First-principles data

r2SCAN+rVV10 run on RhVS4 (Pc) finished: cell volume per atom = 18.1 Å³/atom
HSE run on BaAl₂S₄ (barium aluminum sulfide) (I422) finished: calculated bandgap energy = 4.90 eV; vs experimental value: BaAl2S4 (cubic, Pa-3): band gap = 4.1 eV
r²SCAN run on AlBe₂F₇ (R-3) finished: crystal density = 2.35 g/cc, E_compound − E_competing phases = 7 meV per atom
r²SCAN run on perovskite YFO finished: heat of formation = -2.81 eV/atom